[r2SCAN meta-GGA] LaMnFeP2 (#119): average QTAIM atomic volume of La = 21.6 Å3, average QTAIM atomic volume of Mn = 11.3 Å3, average QTAIM atomic volume of Fe = 12.0 Å3, average QTAIM atomic volume of P = 21.1 Å3
[r2SCAN meta-GGA] AgAu6Sn (#38): average QTAIM atomic volume of Ag = 15.7 Å3, average QTAIM atomic volume of Au = 18.8 Å3, average QTAIM atomic volume of Sn = 17.1 Å3
[r²SCAN+U] CaCo2(P2O7)2 (#1): average QTAIM atomic volume of Ca = 12.2 Å3, average QTAIM atomic volume of Co = 7.8 Å3, average QTAIM atomic volume of P = 2.7 Å3, average QTAIM atomic volume of O = 14.7 Å3
[r²SCAN+U] PbMnIrO6 (#163): average QTAIM atomic volume of Pb = 20.4 Å3, average QTAIM atomic volume of Mn = 6.7 Å3, average QTAIM atomic volume of Ir = 10.9 Å3, average QTAIM atomic volume of O = 13.2 Å3
[r²SCAN+rVV10] Ta2MoTe6 (#8): average QTAIM atomic volume of Ta = 15.8 Å3, average QTAIM atomic volume of Mo = 16.8 Å3, average QTAIM atomic volume of Te = 31.9 Å3
[r2SCAN meta-GGA] Ti3TaAl2C2 (P3m1): average QTAIM atomic volume of Ti = 10.0 Å3, average QTAIM atomic volume of Ta = 15.1 Å3, average QTAIM atomic volume of Al = 20.8 Å3, average QTAIM atomic volume of C = 12.3 Å3
[r2SCAN meta-GGA] Zr6O11 (Pmm2): average QTAIM atomic volume of Zr = 11.4 Å3, average QTAIM atomic volume of O = 12.1 Å3
[r²SCAN+rVV10] C13H13NOS (#7): average QTAIM atomic volume of C = 10.3 Å3, average QTAIM atomic volume of H = 5.7 Å3, average QTAIM atomic volume of O = 16.7 Å3, average QTAIM atomic volume of N = 15.4 Å3, average QTAIM atomic volume of S = 27.3 Å3
[r2SCAN meta-GGA] Sc4AsTe3 (#65): average QTAIM atomic volume of Sc = 12.2 Å3, average QTAIM atomic volume of As = 32.1 Å3, average QTAIM atomic volume of Te = 37.8 Å3
[r2SCAN meta-GGA] Y2Zn4Ga3Al (#115): average QTAIM atomic volume of Y = 16.6 Å3, average QTAIM atomic volume of Zn = 18.4 Å3, average QTAIM atomic volume of Ga = 20.0 Å3, average QTAIM atomic volume of Al = 12.7 Å3
[r²SCAN+U] Co5RhO8 (#166): average QTAIM atomic volume of Co = 8.7 Å3, average QTAIM atomic volume of Rh = 11.5 Å3, average QTAIM atomic volume of O = 10.3 Å3
[r²SCAN+U] FeSbO2F2 (C2/c): average QTAIM atomic volume of Fe = 7.4 Å3, average QTAIM atomic volume of Sb = 19.2 Å3, average QTAIM atomic volume of O = 13.4 Å3, average QTAIM atomic volume of F = 13.0 Å3
[r2SCAN meta-GGA] Ba4CaIr3O12 (C2/m): average QTAIM atomic volume of Ba = 23.2 Å3, average QTAIM atomic volume of Ca = 10.6 Å3, average QTAIM atomic volume of Ir = 11.2 Å3, average QTAIM atomic volume of O = 13.1 Å3
[r²SCAN+U+rVV10] KSrMnI5 (#15): average QTAIM atomic volume of K = 24.9 Å3, average QTAIM atomic volume of Sr = 20.6 Å3, average QTAIM atomic volume of Mn = 16.6 Å3, average QTAIM atomic volume of I = 58.0 Å3
[r2SCAN meta-GGA] Ag2Zn (#12): average QTAIM atomic volume of Ag = 17.5 Å3, average QTAIM atomic volume of Zn = 13.4 Å3
[r²SCAN+rVV10] C9H11AlO2Se (#2): average QTAIM atomic volume of Al = 4.5 Å3, average QTAIM atomic volume of H = 7.0 Å3, average QTAIM atomic volume of C = 12.1 Å3, average QTAIM atomic volume of O = 16.8 Å3, average QTAIM atomic volume of Se = 28.3 Å3